When a (10-10) slab of MgFe2 (P63/mmc, hexagonal) (4.1 Å thick) is calculated with r2SCAN+rVV10, the work function is 3.93 eV.
We ran HSE12 on a (010) slab of Mg3LaY2Ir3 (Amm2, orthorhombic) (12.5 Å thick) and found that its work function is 2.97 eV.